Computed values

Formula & Space group & Case & Method & Remark & Result \\
\hline
intermetallic TiRuNiGa & P4mm & (110) face, 4.3 Å film & PW91 & - & near-Fermi-level density of states (DOS, window half-width ≈ 0.2 eV) 0.745 states/eV per atom \\
intermetallic Ta$_2$MoCo & Fm$\bar{3}$m & - & rev-vdW-DF2 & - & near-Fermi-level density of states (DOS, window half-width ≈ 0.2 eV) 0.742 states/eV per atom; mean Fermi speed 3.323 10⁵ m/s; electron spin polarization in an energy window around E$_F$ 40.46 %; largest atomic spin magnetic moment 0.923 Bohr magnetons \\
Nd1 Ni2 Si2 & I4/mmm & (100)-oriented surface, 4.0 Å thick film & DFT (PBEsol) & doubtful & near-Fermi-level density of states (DOS, window half-width ≈ 0.2 eV) 1.632 states/eV per atom \\
HfSeTe & P3m1 & sheet, 2 layers & r2SCAN+rVV10 & - & near-Fermi-level density of states (DOS, window half-width ≈ 0.2 eV) 0.143 states/eV per atom \\
europium cadmium arsenide (EuCd$_2$As$_2$) & P$\bar{3}$m1 & (0001) face, 21.8 Å film & DFT (PBEsol) & doubtful & near-Fermi-level density of states (DOS, window half-width ≈ 0.2 eV) 0.315 states/eV per atom; electron spin polarization in an energy window around E$_F$ 87.30 % \\
zirconium iron palladium silicide (ZrFePdSi$_2$) & I$\bar{4}$m2 & - & PBE+rVV10L & - & near-Fermi-level density of states (DOS, window half-width ≈ 0.2 eV) 0.550 states/eV per atom \\
C$_2$GeSi$_2$Sn & Cm & - & DFT (PBE) & - & near-Fermi-level density of states (DOS, window half-width ≈ 0.2 eV) 0.089 states/eV per atom \\
PdPtSbSn & P3m1 & (11-20) surface, 8.2 Å film & RPBE & - & near-Fermi-level density of states (DOS, window half-width ≈ 0.2 eV) 0.574 states/eV per atom \\
titanium iron boride (TiFeB$_2$) & Pmn2$_1$ & (100) face, 9.1 Å film & DFT (r2SCAN) & not the ground state & near-Fermi-level density of states (DOS, window half-width ≈ 0.2 eV) 0.490 states/eV per atom; electron spin polarization in an energy window around E$_F$ 1.84 %; largest atomic spin magnetic moment 1.985 Bohr magnetons \\
Hf2S & P63/mmc & (10-10) surface, 8.7 Å film & DFT (PBE) & - & near-Fermi-level density of states (DOS, window half-width ≈ 0.2 eV) 0.861 states/eV per atom \\
hcp Tc & P6$_3$/mmc & - & PW91 & - & near-Fermi-level density of states (DOS, window half-width ≈ 0.2 eV) 1.013 states/eV per atom \\
zirconium tantalum carbide (ZrTaC$_2$) & R$\bar{3}$m & (11$\bar{2}$0) face, 6.4 Å film & DFT (LDA) & - & near-Fermi-level density of states (DOS, window half-width ≈ 0.2 eV) 0.446 states/eV per atom \\
COSc$_2$ & R$\bar{3}$m & (10$\bar{1}$0) face, 5.6 Å film & DFT (LDA) & - & near-Fermi-level density of states (DOS, window half-width ≈ 0.2 eV) 0.517 states/eV per atom \\
intermetallic MgAg$_2$ & C2/m & (110) face, 8.9 Å film & DFT (PBE) & doubtful & near-Fermi-level density of states (DOS, window half-width ≈ 0.2 eV) 0.330 states/eV per atom \\
strontium scandium tin silicide (SrScSn$_2$Si$_2$) & Amm2 & (010) face, 6.4 Å film & DFT (PBEsol) & - & near-Fermi-level density of states (DOS, window half-width ≈ 0.2 eV) 0.552 states/eV per atom \\
Ni2Ge3 & P-3m1 & (10-10) surface, 3.5 Å film & WC & - & near-Fermi-level density of states (DOS, window half-width ≈ 0.2 eV) 0.842 states/eV per atom \\
calcium silicide (CaSi) & - & film with its surfaces parallel to the (001) planes, about 10 Å thick, with Ba for the outermost Ca & DFT (PBEsol) & doubtful & near-Fermi-level density of states (DOS, window half-width ≈ 0.2 eV) 0.357 states/eV per atom \\
CrB-type SiYb & - & (001) face, 7.7 Å film & DFT (PBEsol) & doubtful & near-Fermi-level density of states (DOS, window half-width ≈ 0.2 eV) 0.496 states/eV per atom \\
LaFeSi & P4/nmm & - & revPBE & - & near-Fermi-level density of states (DOS, window half-width ≈ 0.2 eV) 0.897 states/eV per atom \\
titanium molybdenum carbide (TiMoC) & P3m1 & (11$\bar{2}$0) face, 7.5 Å film & DFT (PBE) & - & near-Fermi-level density of states (DOS, window half-width ≈ 0.2 eV) 0.790 states/eV per atom \\
PtTe & R-3m & sheet, 1 layer & DFT (r2SCAN) & - & near-Fermi-level density of states (DOS, window half-width ≈ 0.2 eV) 0.549 states/eV per atom \\
PtNi5 & Cmmm & (100) surface, 5.4 Å film & DFT (PBE) & - & near-Fermi-level density of states (DOS, window half-width ≈ 0.2 eV) 1.674 states/eV per atom; electron spin polarization in an energy window around E$_F$ -67.27 %; largest atomic spin magnetic moment 0.802 Bohr magnetons \\
intermetallic WNi & P4/mmm & - & DFT (PBEsol) & - & near-Fermi-level density of states (DOS, window half-width ≈ 0.2 eV) 0.906 states/eV per atom; mean Fermi speed 4.204 10⁵ m/s \\
CaF2-type NiSi$_2$ & - & (110) face, 5.8 Å film & DFT (LDA) & - & near-Fermi-level density of states (DOS, window half-width ≈ 0.2 eV) 0.456 states/eV per atom \\